Computed values

When an unsupported w-ZnO(0001) film (P6_3mc, 6 cation layers) (2×2 surface unit cell (36 Å²) with 4 each of NH₂⁻ and H⁺ adsorbed on the positive and negative sides, respectively) is calculated with r²SCAN+rVV10 (remark: not checked against measurements), the polar displacement in the middle of the film as a fraction of the bulk value, along the bulk displacement direction is 103 %, the magnitude of the in-plane cation off-centering relative to the anions at the slab center is 0.002 Å and the relative cation–anion displacement at the centre of the film (positive for cations shifted towards the positive surface) is 0.645 Å.